At the HSE06+D3(BJ) level, 1T-NbS2 (P-3m1) shows a mean density of states in a window of roughly ±0.4 eV centred on E$_{F}$ of 0.400 states/eV per atom.
At the r2SCAN level, a neutral Lu vacancy in Ra2LuMoO6 (Fm-3m) (40-atom cell) shows a mean density of states in a window of roughly ±0.4 eV centred on E$_{F}$ of 0.158 states/eV per atom.
At the PBEsol level, a neutral C interstitial in IrPd3Ni4Si8 (Cm) (32-atom cell) shows a mean density of states in a window of roughly ±0.4 eV centred on E$_{F}$ of 0.306 states/eV per atom.
At the r2SCAN level, the neutral Ti self-interstitial ($\mathrm{Ti_{i}}$) in Ti$_{4}$HfN$_{4}$ (I4/m) (36 atoms per supercell) shows a mean density of states in a window of roughly ±0.4 eV centred on E$_{F}$ of 0.471 states/eV per atom.
At the BLYP level, ordered SrCuSi$_{0.75}$Ge$_{1.25}$ (Cm) shows a mean density of states in a window of roughly ±0.4 eV centred on E$_{F}$ of 0.327 states/eV per atom.
At the vdW-DF2 level, a Sb-for-S substitution ($\mathrm{Sb_{S}}$) in ordered NbWS$_{0.5}$Te$_{3.5}$ (P3m1) (1-in-4 replacement) shows a mean density of states in a window of roughly ±0.4 eV centred on E$_{F}$ of 0.536 states/eV per atom.
According to HSE06, O substituting for N (site 2 of 2) in Mo4N3 (Imm2) (16.7% O) has a mean density of states in a window of roughly ±0.4 eV centred on E$_{F}$ of 0.290 states/eV per atom.
According to HSE06, HgCs$_{2}$F$_{6}$ (Fm-3m) (remark: doubtful: the run may have ended in a false, metastable or unconverged electronic or spin state) has a mean density of states in a window of roughly ±0.4 eV centred on E$_{F}$ of 0.594 states/eV per atom.
At the r2SCAN+D3(BJ) level, a vanadium-for-Nb substitution in ReNbS$_{4}$ (P-1) (1-in-6 replacement) (remark: doubtful: the cells may differ in a second way, such as a distortion that only some of them made, so their differences needn't come from the stated change) shows a mean density of states in a window of roughly ±0.4 eV centred on E$_{F}$ of 0.296 states/eV per atom.
According to r2SCAN, an Au-for-In substitution ($\mathrm{Au_{In}}$) in InNi$_{3}$ (P6$_{3}$/mmc) (1-in-6 replacement) has a mean density of states in a window of roughly ±0.4 eV centred on E$_{F}$ of 0.909 states/eV per atom, a spin polarisation near the Fermi level of -50.02 %, a M$_{tot}$ per cell of 6.202 Bohr magnetons and a largest local magnetic moment (spin contribution) of 0.419 Bohr magnetons.
According to OFR2, BaSrScTiO6 (F-43m) has a mean density of states in a window of roughly ±0.4 eV centred on E$_{F}$ of 0.605 states/eV per atom.
At the HLE17 level, Bi$_{4}$Y$_{4}$LaSb (Immm) shows a mean density of states in a window of roughly ±0.4 eV centred on E$_{F}$ of 0.540 states/eV per atom.
According to optB88-vdW, ordered LaRuSn$_{0.5}$Si$_{0.5}$ (P4mm) has a mean density of states in a window of roughly ±0.4 eV centred on E$_{F}$ of 0.729 states/eV per atom.
According to r2SCAN, a neutral Ga vacancy in RuCoGa2 (Fm-3m) (32-atom cell) has a mean density of states in a window of roughly ±0.4 eV centred on E$_{F}$ of 0.778 states/eV per atom.
At the r2SCAN level, a Ta-for-Hf substitution ($\mathrm{Ta_{Hf}}$) in Ga$_{5}$Mn$_{2}$Hf (C2/m) (1-in-4 replacement) shows a mean density of states in a window of roughly ±0.4 eV centred on E$_{F}$ of 0.353 states/eV per atom, a spin polarisation near the Fermi level of -11.29 %, a M$_{tot}$ per cell of 24.04 Bohr magnetons and a largest local magnetic moment (spin contribution) of 3.270 Bohr magnetons.
According to HSE06, a neutral H interstitial in ScHfPt6 (P4/mmm) (32-atom cell) has a mean density of states in a window of roughly ±0.4 eV centred on E$_{F}$ of 0.295 states/eV per atom.
At the HSE06 level, Pd$_{3}$B$_{2}$ (R-3c) shows a mean density of states in a window of roughly ±0.4 eV centred on E$_{F}$ of 0.107 states/eV per atom.
At the r2SCAN level, ordered In$_{0.5}$Ga$_{0.5}$As (Amm2) shows a mean density of states in a window of roughly ±0.4 eV centred on E$_{F}$ of 0.314 states/eV per atom.
According to SG4, NiV (Cmmm) has a mean density of states in a window of roughly ±0.4 eV centred on E$_{F}$ of 0.974 states/eV per atom.
At the SOGGA level, a Pb-for-Al substitution ($\mathrm{Pb_{Al}}$) (next to 9 Al and 3 Cr) in Al$_{5}$Cr (C2/c) (1-in-30 replacement) shows a mean density of states in a window of roughly ±0.4 eV centred on E$_{F}$ of 0.417 states/eV per atom, a M$_{tot}$ per cell of 0.008 Bohr magnetons and a largest local magnetic moment (spin contribution) of 0.029 Bohr magnetons.
According to PBEsol, a Pb-for-W substitution ($\mathrm{Pb_{W}}$) in WB (C2/c) (1-in-14 replacement) has a mean density of states in a window of roughly ±0.4 eV centred on E$_{F}$ of 0.406 states/eV per atom.
At the HSE06 level, a Pd-for-Rh substitution ($\mathrm{Pd_{Rh}}$) in Ga$_{2}$AuRhSr (Cmme) (1-in-6 replacement) shows a mean density of states in a window of roughly ±0.4 eV centred on E$_{F}$ of 0.338 states/eV per atom.
According to PBEsol, Hf substituting for Nb in L12 NbRu3 (Pm-3m) (1 in 8) has a mean density of states in a window of roughly ±0.4 eV centred on E$_{F}$ of 1.120 states/eV per atom.
At the r2SCAN-L level, Hf2Ta2WC5 (R-3m) shows a mean density of states in a window of roughly ±0.4 eV centred on E$_{F}$ of 0.282 states/eV per atom.